| Crystal | Symmetry | System | Method | Result |
|---|---|---|---|---|
| BeCo₂Si | P4/mmm, no. 123 | - | DFT-r2SCAN | electronic density of states near the Fermi level (within about 0.2 eV) 0.386 states/eV per atom; average Fermi velocity 2.549 10⁵ m/s; shear modulus (VRH average) 138.9 GPa; Hill-averaged Young's modulus 349.1 GPa; C11 370.1 GPa; C12 194.2 GPa |
| Zr₆RuRh | I4/mmm, no. 139 | - | DFT-PBEsol | electronic density of states near the Fermi level (within about 0.2 eV) 0.953 states/eV per atom; shear modulus (VRH average) 49.85 GPa; Hill-averaged Young's modulus 132.3 GPa; C11 192.5 GPa; C12 110.8 GPa; C13 94.84 GPa |
| LiAu₂Al | Fm3̄m, no. 225 | - | LDA (VWN)+SOC | electronic density of states near the Fermi level (within about 0.2 eV) 0.256 states/eV per atom; average Fermi velocity 12.22 10⁵ m/s |
| CoNiAl₂ | Pmma, no. 51 | - | LAK | electronic density of states near the Fermi level (within about 0.2 eV) 0.544 states/eV per atom |
| Pd₆NiBi | P4/mmm, no. 123 | -1% uniaxial strain along [001] | DFT-HSE06 | electronic density of states near the Fermi level (within about 0.2 eV) 0.401 states/eV per atom; spin polarization P close to the Fermi level -25.24 %; maximum atom-resolved spin moment 1.531 Bohr magnetons |
| ZrWTi₃C₅ | R3m, no. 160 | - | DFT-r2SCAN | electronic density of states near the Fermi level (within about 0.2 eV) 0.225 states/eV per atom |
| PtCuAl6 | P4/mmm | at 12 GPa | revTPSS | electronic density of states near the Fermi level (within about 0.2 eV) 0.345 states/eV per atom |
| MnPtFe₆ | P6̄m2, no. 187 | - | DFT-HSE06 | electronic density of states near the Fermi level (within about 0.2 eV) 0.366 states/eV per atom; spin polarization P close to the Fermi level -46.31 %; maximum atom-resolved spin moment 3.912 Bohr magnetons |
| BePb₃S₄ | P4̄3m, no. 215 | - | DFT (LDA) | electronic density of states near the Fermi level (within about 0.2 eV) 0.111 states/eV per atom |
| CeNi | Cmcm | +1% uniaxial strain along [010] | PBEsol+SOC | electronic density of states near the Fermi level (within about 0.2 eV) 2.717 states/eV per atom; average Fermi velocity 1.189 10⁵ m/s |
| LiGe2As3 | Imm2 | - | r2SCAN+SOC | electronic density of states near the Fermi level (within about 0.2 eV) 0.049 states/eV per atom |
| Cu₂BiMnSe₄ | I4̄2m, no. 121 | - | MS-PBEl | electronic density of states near the Fermi level (within about 0.2 eV) 0.322 states/eV per atom; spin polarization P close to the Fermi level 84.69 %; maximum atom-resolved spin moment 4.043 Bohr magnetons |
| TaHf₂Cr₄Mo | Pmmm, no. 47 | - | DFT-PBEsol | electronic density of states near the Fermi level (within about 0.2 eV) 1.123 states/eV per atom; shear modulus (VRH average) 53.06 GPa; Hill-averaged Young's modulus 145.9 GPa; Poisson's ratio (Voigt–Reuss–Hill average) 0.375; polycrystalline longitudinal elastic wave velocity vl 4.734 km/s; shear sound speed (polycrystalline) 2.118 km/s |
| BaYCu₂Si₂ | P3̄m1, no. 164 | on the lattice of BaYCu2Ge2 | DFT (LDA) | electronic density of states near the Fermi level (within about 0.2 eV) 0.412 states/eV per atom |
| La2Zn3Ag5 | C2 | - | DFT-r2SCAN | electronic density of states near the Fermi level (within about 0.2 eV) 0.598 states/eV per atom |
| W₂VS₄Te₂ | P3m1, no. 156 | - | PBEsol+SOC | electronic density of states near the Fermi level (within about 0.2 eV) 0.285 states/eV per atom; maximum atom-resolved spin moment 0.629 Bohr magnetons; max. abs. orbital moment on a single atom 0.016 Bohr magnetons |
| Y₂Pt₄ZnGa₃ | P4̄m2, no. 115 | - | DFT-r2SCAN | electronic density of states near the Fermi level (within about 0.2 eV) 0.409 states/eV per atom |
| MnCo₂Pt₅ | Cmmm, no. 65 | - | DFT (LDA) | electronic density of states near the Fermi level (within about 0.2 eV) 1.199 states/eV per atom; spin polarization P close to the Fermi level -4.54 %; maximum atom-resolved spin moment 3.220 Bohr magnetons |
| Co₃PdNi₄ | Cm, no. 8 | - | HISS | electronic density of states near the Fermi level (within about 0.2 eV) 0.225 states/eV per atom; spin polarization P close to the Fermi level -16.98 %; maximum atom-resolved spin moment 2.268 Bohr magnetons |
| SrCu₂GeSb₂ | P3̄m1, no. 164 | - | DFT-r2SCAN | electronic density of states near the Fermi level (within about 0.2 eV) 0.102 states/eV per atom; shear modulus (VRH average) 16.09 GPa; Hill-averaged Young's modulus 44.20 GPa; C11 99.66 GPa; C12 63.22 GPa; C13 41.34 GPa |
| V₆Ga₂C | P4/mmm, no. 123 | - | DFT-r2SCAN | electronic density of states near the Fermi level (within about 0.2 eV) 0.655 states/eV per atom; shear modulus (VRH average) 79.06 GPa; Hill-averaged Young's modulus 209.2 GPa; C11 300.9 GPa; C12 151.3 GPa; C13 144.8 GPa |
| NiAg₄Al₅ | P3m1, no. 156 | -3% biaxial strain in the (0001) plane | DFT-PBEsol | electronic density of states near the Fermi level (within about 0.2 eV) 0.357 states/eV per atom; ΔE vs. the undeformed cell 15.35 meV per atom; half-trace of the in-plane stress tensor (compression negative) -5.865 GPa |
| Pt₂PdCo₃ | P3m1, no. 156 | - | DFT-r2SCAN | electronic density of states near the Fermi level (within about 0.2 eV) 0.855 states/eV per atom; spin polarization P close to the Fermi level -62.50 %; shear modulus (VRH average) 83.78 GPa; Hill-averaged Young's modulus 222.3 GPa; C11 371.5 GPa; C12 146.5 GPa |
| CoNi₂Ge | P4/mmm, no. 123 | - | DFT-HSE06 | electronic density of states near the Fermi level (within about 0.2 eV) 0.329 states/eV per atom; spin polarization P close to the Fermi level -4.39 %; maximum atom-resolved spin moment 1.625 Bohr magnetons |